When cesium cadmium titanium telluride (Cs2CdTiTe4) (I-42m) is calculated with HSE06, the calculated direct gap Eg^dir is 2.32 eV. We ran HSE06 on CsZnScSe3 (Cmcm) and found that its calculated direct gap Eg^dir is 2.69 eV. When antifluorite Na2Te is calculated with HSE06, the calculated direct gap Eg^dir is 2.88 eV and the volumetric mass density is 2.99 g/cc. When it is measured, the density is 2.9 g/cm³. When Eu2HIF2 (P-3m1) is calculated with r2SCAN, the calculated direct gap Eg^dir is 1.42 eV. When strontium calcium tungsten oxide (SrCa2WO6) (P21) is calculated with HSE06, the calculated direct gap Eg^dir is 4.84 eV and the bandgap calculated with spin–orbit coupling (SOC) is 4.62 eV. We ran HSE06 on BaCaB4O8 (P2) and found that its calculated direct gap Eg^dir is 6.59 eV. When magnesium beryllium fluoride (MgBe2F6) (C2) is calculated with HSE06, the calculated direct gap Eg^dir is 9.66 eV and the volumetric mass density is 2.07 g/cc. We ran HSE06 on copper titanium telluride (Cu4TiTe4) (P-43m) and found that its calculated direct gap Eg^dir is 1.72 eV. We ran r2SCAN+U on CrAsO3 (Pnma) and found that its calculated direct gap Eg^dir is 1.58 eV. When Ba2OI2 (Ibam) is calculated with HSE06, the calculated direct gap Eg^dir is 4.36 eV. We ran r2SCANh on BeSiN2 (Pm) and found that its calculated direct gap Eg^dir is 6.17 eV, its volumetric mass density is 3.28 g/cc and its decomposition energy (negative if stable) is 5 meV per atom. In experiments on BeSiN2 (wurtzite, P63mc), the density is 3.24 g/cm³ (calculated from lattice parameters, X-ray). When α-AgVO3 (C2/c) is calculated with HSE06, the calculated direct gap Eg^dir is 3.36 eV.